{"compound": "Ga2AlCo9", "space_group": "Immm", "method": "PBEsol+DMFT", "calculated energy gap [eV]": 0.00}
{"compound": "Ac2SeSBr2", "space_group": "P-4m2", "system": "+1% biaxial strain in the (001) plane", "method": "PET-OMat-S (machine-learned potential)", "volume per atom [A^3/atom]": 34.0}
{"compound": "Pt2WV", "space_group": "C2/m", "method": "HISS", "volume per atom [A^3/atom]": 14.4}
{"compound": "HfSi2C3", "space_group": "P3m1", "method": "DFT-r2SCAN", "calculated energy gap [eV]": 1.37}
{"compound": "Ra3BaO4", "space_group": "Cmmm", "method": "DFT-r2SCAN", "remark": "without LO-TO splitting", "highest phonon wavenumber at q = 0 (without LO–TO splitting) [1/cm]": 380}
{"compound": "MgTa2Ti", "space_group": "P4/mmm", "method": "optB88-vdW", "volume per atom [A^3/atom]": 18.3}
{"compound": "GaIn5P5As", "space_group": "P3m1", "system": "-2% biaxial strain in the (11-20) plane", "method": "GFN1-xTB (tight binding)", "remark": "without LO-TO splitting", "highest phonon wavenumber at q = 0 (without LO–TO splitting) [1/cm]": 376}
{"compound": "InSc2YN4", "space_group": "P4/mmm", "system": "+2% biaxial strain in the (001) plane", "method": "DFT-r2SCAN", "volume per atom [A^3/atom]": 13.0}